crystal & symmetry & method & E_f [eV per atom] \\
\hline
Ca5Os2H12 & Cm & r²SCAN & -0.6 \\
Ca2Os9B6 & P6/mmm & GGA-PBE & 0.1 \\
Ag3FeCl6 & R3 & r2SCAN+U+rVV10 & -0.8 \\
NiVO4 & Cmcm & PBE+U & -1.7 \\